{"compound": "NH3 adsorbed on Co/Si-terminated CoSi(100)", "system": "1.17 nm² cell", "method": "harmonic free energies on optB88-vdW//rev-vdW-DF2", "remark": "not checked against measurements; rough, and ignores reactions", "equilibrium coverage (200 °C, under 10 Pa of NH3) [per nm²]": 0.9, "equilibrium coverage (300 °C, under 10 Pa of NH3) [per nm²]": 0.0, "equilibrium coverage (400 °C, under 10 Pa of NH3) [per nm²]": 0.0}
{"compound": "gaseous AlCl3(OH2)", "system": "name: aquatrichloroaluminium", "method": "ωB97X-D3(BJ)", "shortest Al-Cl distance (center to ligand) [Å]": 2.089, "longest Al-Cl distance (center to ligand) [Å]": 2.109, "Al-O distance [Å]": 1.951, "smallest Cl-Al-Cl angle [degrees]": 117, "largest Cl-Al-Cl angle [degrees]": 118, "smallest Cl-Al-O angle [degrees]": 97}
{"compound": "Ga–P bond scission in Ga(OH)2(H2O)-PH2, a molecular model of GaP, via acidic hydrolysis with H3O⁺ in water", "system": "6 further explicit waters, etchant at 1 mol/L, hydrolysis", "method": "PBE0-D3(BJ)/SMD//B3LYP-D4", "remark": "this method missed its lab check; includes the metal's uptake of water; the metal may hold too few waters", "Gibbs energy of the reactant complex relative to the separated reactants (25 °C) [kJ/mol]": -38.6, "Gibbs energy of the first transition state relative to the separated reactants (2 H transfers, 25 °C) [kJ/mol]": 21.2, "Gibbs energy of the intermediate relative to the separated reactants (with the bond whole and no new group other than water on the metal, 25 °C) [kJ/mol]": -11.5, "Gibbs energy of the product complex relative to the separated reactants (25 °C) [kJ/mol]": -27.3}
{"compound": "interstitial H in a non-crystalline In-Ga-Zn mixed oxide (In:Ga:Zn = 1:3:6 by moles of metal)", "system": "charge -1, with H bonded to Zn at 1.69 Å, Ga at 1.74 Å, and 2.45 Å from the nearest O", "method": "r²SCAN", "remark": "a learned potential made the glass; this method's wavenumbers just missed their lab check", "highest harmonic wavenumber of H [cm-1]": 1468, "Bader charge of H [e]": -0.46}
{"compound": "zinc blende aluminum monophosphide", "space_group": "F-43m", "system": "Mo(Al) defect, charge +1, 2 unpaired electrons, no free-carrier scattering, 1e20 defects/cm³", "method": "PBEsol (partly with r2SCAN force constants) + T-matrix and Boltzmann transport", "remark": "the same calculation in r2SCAN missed its lab check on dopants that give free carriers; leaves out scattering by the defect's spin or reorientation", "lattice thermal conductivity at 300 K (with only the defect's mass change) [W/(m K)]": 43.9}
{"compound": "gas-phase WF(OH) fragmenting into W(OH) and atomic fluorine", "method": "r2SCAN-D4//ωB97X-D3(BJ)", "remark": "not checked against measurements; a ground state's spin is unsure", "bond dissociation energy at 0 K [eV]": 6.35}
{"compound": "cubic diamond (carbon)", "system": "Ag(i) defect, in the lowest form on its migration path", "method": "PBEsol", "remark": "a rival form or path lies close; the same calculation in r2SCAN missed its lab check", "lowest principal value of the elastic dipole (positive if it expands the crystal) (charge 0) [eV]": 45.9, "middle principal value of the elastic dipole (positive if it expands the crystal) (charge 0) [eV]": 51.0, "highest principal value of the elastic dipole (positive if it expands the crystal) (charge 0) [eV]": 97.2}
{"compound": "gaseous SnCl2(SMe2)", "system": "name: dichloro(dimethyl sulfide)tin", "method": "ωB97M-V//ωB97X-D3(BJ)", "Cl 3p share of the orbital emptied by vertical ionization [%]": 30, "Sn 5s share of the orbital emptied by vertical ionization [%]": 29, "Sn 5p share of the orbital emptied by vertical ionization [%]": 22, "S 3p share of the orbital emptied by vertical ionization [%]": 14, "root-mean-square radius of the orbital emptied by vertical ionization [Å]": 2.2}